First-principles data

Task: estimate the optB88-vdW//rev-vdW-DF2 result for the CCHC(C)O adsorbate on Ru(10-11) (remark: the same calculation in rev-vdW-DF2 missed its lab check).
Answer: formation energy referenced to gas-phase CH4, H2O and H2 4.06 eV